First-principles data

compound & system & method & remark & result \\
\hline
(001) facet of monoclinic-phase HfO2, fluorinated to 7.6 bridging F per nm² & surface Hf atom (bonded to 3 O and 2 F, and to F of the adsorbate; 1.2 Å below the adsorbate-free surface's top heavy atom) beside reacted NF3 (split into NO (with O from the slab, with no bond to the surface) and 3 × F (on Hf)), at a coverage of 0.95/nm² & PBEsol ΔSCF on r2SCAN+rVV10 geometries & its lab check passed, but had no case like this; one of several forms of this termination; the surface is metastable, as it has a lower form; its calibration, in a metal, may not carry over; other products may be lower; less sure for a transition metal in a compound & core-level Hf 4f7/2 binding energy (from the vacuum level of the adsorbate-free surface, calibrated to one measured line) 23.11 eV \\
bare AlN(10-10) & Hf atom (bonded to 4 N, and to 2 N of the surface) of intact adsorbed Hf(NEtMe)4, coverage 0.59 per nm² & PBEsol ΔSCF on r2SCAN+rVV10 geometries & its lab check passed, but had no case like this; partly dissociated, with a bond stretched by over 18%; its calibration, in a metal, may not carry over; at best metastable, as a reacted form is lower; less sure for a transition metal in a compound & core-level Hf 4f7/2 binding energy (from the vacuum level of the adsorbate-free surface, calibrated to one measured line) 21.31 eV \\
Mo(110) surface with a 1/2 ML (2×1) oxygen overlayer in threefold sites & Hf atom (bonded to 4 N, and to 2 O of the surface) of intact adsorbed Hf(NEtMe)4, at a coverage of 0.55/nm² & PBEsol ΔSCF on r2SCAN+rVV10 geometries & its lab check passed, but had no case like this; its calibration, in a metal, may not carry over; at best metastable, as a reacted form is lower; less sure for a transition metal in a compound & core-level Hf 4f7/2 binding energy (from the Fermi level, calibrated to one measured line) 15.35 eV \\
bare Si0.5Ge0.5(100), with buckled dimers (p(2×2)) & Hf atom (bonded to 4 Cl, and to 2 Ge of the surface) of intact adsorbed HfCl4, coverage 0.82 per nm² & r2SCAN ΔSCF on r2SCAN+rVV10 geometries & its lab check passed, but had no case like this; one random arrangement of the alloy; its calibration, in a metal, may not carry over; less sure, as electrons probably drifted into a level that the hole pulls down; less sure for a transition metal in a compound & core-level Hf 4f7/2 binding energy (from the vacuum level of the adsorbate-free surface, calibrated to one measured line) 22.11 eV \\
Si-terminated bare CoSi2(111) surface (outermost trilayer Si-Co-Si) & Hf atom (in HfI3; bonded to 3 I, and to 4 Si and 3 Co of the surface) of reacted HfI4 (split into HfI3 (on Co and Si) and I (on Co and Si)), at a coverage of 0.91/nm² & PBEsol ΔSCF on r2SCAN+rVV10 geometries & its lab check passed, but had no case like this; its calibration, in a metal, may not carry over; other products may be lower; less sure for a transition metal in a compound & core-level Hf 4f7/2 binding energy (from the Fermi level, calibrated to one measured line) 15.28 eV \\
bare (111)-oriented platinum surface & Hf atom (bonded to 4 Cl, and to 2 Pt of the surface) of intact adsorbed HfCl4, at a coverage of 0.94/nm² & RPBE ΔSCF on r2SCAN+rVV10 geometries & its lab check passed, but had no case like this; its calibration, in a metal, may not carry over; less sure for a transition metal in a compound & core-level Hf 4f7/2 binding energy (from the Fermi level, calibrated to one measured line) 15.66 eV \\